Calculated properties

Q: What does r²SCAN with half a core hole give for an O atom (neighbours Zn at 1.98 Å (which has 4 O), Zn at 2.05 Å (4 O), Zn at 2.05 Å (4 O), In at 2.22 Å (5 O); 2.46 Å from the defect) at an O vacancy (charge +2; the missing O was bonded to 1 In and 3 Zn; nearest metals Zn at 2.2 Å, In at 2.3 Å, Zn at 2.3 Å, Zn at 2.5 Å and Zn at 3.3 Å) in indium zinc oxide (amorphous, 1 In per 5 Zn) (remark: such values missed their lab check; a learned potential made the glass)?
A: The shift of the onset of the O K-edge absorption (relative to the same atom without the defect) is -0.46 eV and the shift of the centroid of the O K-edge absorption (relative to the same atom without the defect) is -0.34 eV.

Task: estimate the r²SCAN with a full core hole result for an O atom (neighbours Zn at 1.99 Å (which has 4 O), Zn at 2.07 Å (3 O), In at 2.11 Å (5 O), In at 2.22 Å (6 O); 3.22 Å from the defect) at an O vacancy (charge 0; the missing O was bonded to 4 Zn; nearest metals Zn at 1.6 Å, Zn at 1.7 Å, Zn at 1.8 Å, Zn at 1.8 Å and Ga at 3.5 Å) in amorphous multicomponent oxide with In, Ga and Zn cations in a mole ratio of 1:1:4 (remark: such values missed their lab check; a learned potential made the glass).
Answer: shift of the onset of the O K-edge absorption (relative to the same atom without the defect) -0.11 eV and shift of the centroid of the O K-edge absorption (relative to the same atom without the defect) 0.15 eV